Computed values

C54 Si₂Ti, vanadium at the Ti position; DFT-r2SCAN (remark: not checked against measurements); relaxation volume -4.8 Å^3; rate of change of formation energy with (001) in-plane biaxial tensile strain 70 meV/%; strain derivative of the defect formation energy under uniaxial tension along [100] 33 meV/%
β-Si3N4(0001) with 6.0 Cl and 6.0 NH per nm², reaction Cl* + BuSH → SBu* + HCl (BuSH = butanethiol), 1.50 nm² cell; optB88-vdW//r2SCAN+rVV10 (remark: not checked against measurements); reaction energy to the adsorbed products, relative to the separated reactants -0.11 eV; reaction energy from the separated reactants to the separated products 0.15 eV; E_des of the gaseous product 0.27 eV
amorphous In-Ga-Zn oxide (In:Ga:Zn = 2:1:3), In atom (neighbours O at 2.07, 2.09, 2.16 and 2.51 Å; nearest metal Ga at 2.96 Å; 2.2 Å from the defect) at an O vacancy holding one H (charge 0; as H on metal; the missing O was bonded to 2 In, 1 Ga and 1 Zn; nearest metals Zn at 2.1 Å, In at 2.2 Å, In at 2.2 Å, Ga at 2.2 Å and Zn at 3.4 Å); LAK on r2SCAN geometries (remark: a learned potential made the glass; this form is never the stable one in HSE06); site-projected s spin magnetisation (PAW sphere) 0.046 electrons; p spin population ρp inside the atom's PAW sphere 0.071 electrons; nd↑ − nd↓ in the atom's PAW sphere 0.009 electrons
4-cation-layer free-standing (110) slab of α-PbO₂-structured TiO₂ (Pbcn), bare slab, Miller indices for a 4.5 × 5.5 × 4.9 Å cell; one-shot HSE06 on r2SCAN+rVV10 orbitals and geometries (remark: not checked against measurements; these methods wrongly put other TiO2 phases below rutile); excess energy over the rutile-type (P42/mnm) bulk crystal 263.1 meV per cation; E_rel of the parent bulk (ref. bulk rutile, P42/mnm) -8.7 meV per cation
Ga-Zn-O in the amorphous phase (Ga:Zn at. ratio 2:1), Ga atom (neighbours O at 1.82, 1.83, 1.83 and 1.85 Å; nearest metal Zn at 3.03 Å; 4.66 Å from the defect) at an O vacancy holding one H (charge 0; as H on metal; the missing O was bonded to 3 Ga; nearest metals Ga at 1.7 Å, Ga at 1.7 Å, Ga at 2.0 Å, Ga at 3.3 Å and Zn at 3.4 Å); LAK on r2SCAN geometries (remark: not checked against measurements; a learned potential made the glass; the isotropic part lacks core polarization; this form is never the stable one in HSE06); ⁶⁹Ga isotropic hyperfine coupling constant 40.0 MHz; principal value of A(⁶⁹Ga) with the smallest magnitude 37.9 MHz; gallium-69 principal hyperfine parameter A of intermediate magnitude 38.3 MHz; gallium-69 principal hyperfine parameter A of largest magnitude 43.8 MHz
Σ5 (310)[001] symmetric tilt GB in CsCl-type RuAl with Cu on Ru sites, number of solute atoms per unit GB area = 1.18 nm⁻²; PBEsol + Landauer transport (remark: the same calculation in r2SCAN missed its lab check on pure metals' clean boundaries; the solute hardly binds there; the solute's site lies off the boundary plane; may not be converged); solute contribution to the specific grain boundary resistance -0.22 fΩ m²; area-specific resistance 2.02 fΩ m²; mean electron reflection probability 72.6 %; Landauer conductance divided by cross-sectional area 0.3593 ×10¹⁵ S/m²
OZn, pair made of Cu at the Zn position and an interstitial H atom (Cu_Zn–Hᵢ), ground-state configuration in each charge state; DFT-HSE06 (remark: not checked against measurements); hydrostatic strain-induced shift in formation energy for charge state q = 0 at ΔV/V = -1.5% 91 meV; hydrostatic strain-induced shift in formation energy for charge state q = 0 at ΔV/V = +1.5% -94 meV; E_form(ε_biax = +2%) − E_form(ε_biax = 0), (001) plane, q = 0 -213 meV; change in defect formation energy at -1% strain under uniaxial stress along [100] for charge state 0, most favorable orientation 23 meV; change in defect formation energy at +1% strain under uniaxial stress along [100] for charge state 0, most favorable orientation -35 meV
Al₄Mo (Cm, monoclinic); r2SCAN+rVV10//rev-vdW-DF2; harmonic formation enthalpy at 298 K -0.248 eV atom⁻¹
bare, unpassivated (-111) surface of the monoclinic polymorph of HfO₂, O atom (in HO2; bonded to H and O, and to Hf of the surface) of reacted H2O2 (split into HO2 (on Hf) and H (on O)), at a coverage of 0.76/nm²; r2SCAN ΔSCF on r2SCAN+rVV10 geometries (remark: not checked against measurements; other products may be lower); initial-state part of the O 1s shift (relative to O bonded to H and O in gaseous H2O2) 0.83 eV
otherwise H-covered Si(110), band of the rock of SiH2 bonded to Cl and Ge (one mode per cell) at the reacting site after the step SiH2Cl2(g) → SiH2Cl* + Cl* (at two bonded surface atoms (bare Ge and bare Ge)), 1.3 nm² cell; rev-vdW-DF2 (remark: the product may have lower forms); harmonic vibrational wavenumber ν̃ 467 1/cm
reaction Mo(C6H6)2* → Mo(cyclo[CCHCHCHCHCH])(C6H6)* + H* on Mo(110) precovered with 11.4 H per nm², 1.75 nm² of surface per periodic cell; r2SCAN+rVV10//rev-vdW-DF2 (remark: the same calculation in rev-vdW-DF2 missed its lab check on clean surfaces' barriers; the barrier may be too high, as the path starts above the reactants' lowest state); forward barrier Ea,fwd, referenced to the adsorbed reactant 0.80 eV; ETS(covered) − ETS(clean), both relative to the gas phase 0.44 eV
Ca-substituted Ruddlesden-Popper Sr₃Ti₂O₇ (2 Ca on Sr sites per 2 f.u.), lowest arrangement found, stress-free, space group Cc, the ideal Ruddlesden-Popper cell's axes a ≤ b; DFT-PBEsol (remark: the same calculation in r2SCAN+rVV10 missed its lab check; the cell is polar, so this may be a frozen ferroelectric's response); wavenumber of the soft transverse optical phonon polarised along a 143 1/cm; soft-mode frequency along the b axis 143 1/cm; soft-mode frequency along the c axis 223 1/cm; fractional soft-mode contribution to ε_ion along a 0.11; b-axis soft-mode contribution normalized to the b-axis ionic dielectric constant 0.11; fractional soft-mode contribution to ε_ion along c 0.12
reaction Ru(tmm)(CO)3* + O* → Ru(CH2C(CH)CH2)(CO)3* + OH* on Ru(0001), tmm: trimethylenemethane; RPBE//rev-vdW-DF2; Ea relative to separately adsorbed reactants 1.65 eV
AuInSr (Pnma, orthorhombic), at the r2SCAN equilibrium geometry, lattice constants ordered b < a < c; HSE06 + Boltzmann transport with a constant mean free path (remark: the same calculation in r2SCAN missed its lab check; the mean Hall coefficient's sign depends on the scattering that is assumed); ordinary low-field Hall coefficient RH for B ∥ a at 295 K (negative for electrons) -1.59 ×10⁻¹⁰ m³/C; normal Hall coefficient at 295 K (low field along b, negative for n-type conduction) -1.89 ×10⁻¹⁰ m³/C; ordinary part of the weak-field Hall coefficient at 295 K for H//c (RH < 0 if electron-like) 0.496 ×10⁻¹⁰ m³/C; orientation-averaged normal Hall coefficient at 295 K (low field, negative for n-type conduction) -0.995 ×10⁻¹⁰ m³/C
free-standing α-Al₂O₃ in the corundum structure (R-3c, (11-20) slab, thickness = 6 cation layers), indexed in a 4.8 × 4.8 × 13.0 Å basis, double-sided NH₃ adsorption, 2 per side per 36 Å² cell; one-shot HSE06 on r2SCAN+rVV10 orbitals and geometries (remark: not checked against measurements; sensitive to the arrangement of H); ΔIP vs. bare film (bulk VBM reference, mean of both surfaces) -3.31 eV
quartz (O₂Si) (P3₂21, trigonal), Cr at the Si position (Cr_Si), spin state with total moment 2 μB for defect charge 0 and 3 μB for defect charge -1; DFT-r2SCAN; offset ΔQ of the potential energy curve minima for charge states 0 and -1 3.90 amu^½ Å; ΔR_max between charge states 0 and -1 0.35 Å
gas-phase reaction Si(CH3)3(NHSi(CH3)3) + SiCl(OSiH3)3 → SiCl(CH3)3 + Si(CH3)3(NHSi(OSiH3)3), second reactant: a molecular model of a chloride; surface modeled: silica; r2SCAN-D4//ωB97X-D3(BJ) (remark: not checked against measurements); ΔrH(298 K) -33.1 kJ mol⁻¹
θ-Al₂Cu; RPBE + Boltzmann transport (remark: the same calculation in r2SCAN missed its lab check); electrical resistivity due to phonon scattering at 295 K, current along a 5.68 uOhm cm; ρc(295 K), phonon-limited 5.32 uOhm cm; direction-averaged phonon-limited resistivity at 295 K 5.55 uOhm cm
gas-phase reaction WCl5 + cyclo[OSiH2OSiH2OSiH2] → W(OSiH2OSiH2OSiH2Cl)Cl4, second reactant: a molecular model of a siloxane ring of three Si; surface modeled: silica; transition-state theory with Eckart tunneling on ωB97M-V//ωB97X-D3(BJ) (remark: not checked against measurements; strong spin-orbit coupling is left out); log₁₀ of the rate coefficient in cm³ molecule⁻¹ s⁻¹ at 100 °C in the high-pressure limit -20.1; log₁₀ of the rate coefficient in cm³ molecule⁻¹ s⁻¹ at 200 °C in the high-pressure limit -19.0; log₁₀ of the rate coefficient in cm³ molecule⁻¹ s⁻¹ at 300 °C in the high-pressure limit -18.2; log₁₀ of the rate coefficient in cm³ molecule⁻¹ s⁻¹ at 400 °C in the high-pressure limit -17.7
an isolated pair of neutral Ni and Pb atoms, lowest electronic state found, relative to the separate atoms; scalar-relativistic r2SCAN (remark: not checked against measurements; lacks spin-orbit coupling, which matters here); interatomic potential at 1 Å 191.6 eV; interatomic potential at 1.1 Å 121.1 eV; interatomic potential at 1.2 Å 76.28 eV; interatomic potential at 1.3 Å 48.05 eV; interatomic potential at 1.4 Å 30.27 eV; interatomic potential at 1.5 Å 18.56 eV
the gas-phase dissociative electron attachment e⁻ + BuPO3H2 → CH3CHCH2CH2P(O)(OH)2 + H⁻, parent molecule: butylphosphonic acid; PBE0-D3(BJ)//ωB97X-D3(BJ) (remark: not checked against measurements); thermochemical threshold Eth(0 K) 3.42 eV
the aqueous cleavage of the Si-N bond of Si(CH3)3-NHSiH3 (a cluster model of SiCN) by HF, 3 further explicit waters, etchant at 1 mol/L, associative path; r2SCAN-D4/SMD//B3LYP-D4 (remark: this method missed its lab check); complexation free energy at 25 °C (reactant complex minus separated reactants) 18.0 kJ mol⁻¹; activation free energy from the separated reactants to the first transition state (Si–F bond formation) at 25 °C 45.4 kJ mol⁻¹; Gibbs free energy of the intermediate (adduct) relative to the separated reactants at 25 °C 9.1 kJ mol⁻¹; relative free energy of TS2 at 25 °C (Si-N cleavage, separated reactants taken as zero) 10.2 kJ mol⁻¹; relative Gibbs energy of the post-reaction complex (25 °C, separated reactants as zero) -27.2 kJ mol⁻¹
atomic F adsorbed on Si-terminated PtSi(011) (axes b < a < c); detailed balance with unit sticking on optB88-vdW//rev-vdW-DF2 (remark: the same calculation in rev-vdW-DF2 missed its lab check on binding energies); log10 of the thermal desorption rate constant k_des in s⁻¹ at 200 °C -45.0; log10 of the thermal desorption rate constant k_des in s⁻¹ at 300 °C -34.6; log10 of the thermal desorption rate constant k_des in s⁻¹ at 400 °C -27.3
gas-phase reaction Te(OMe)2 → Te(OMe) + OMe; r2SCAN-D4//PBE0-D3(BJ) (remark: not checked against measurements); bond dissociation enthalpy at 298 K 214.0 kJ mol⁻¹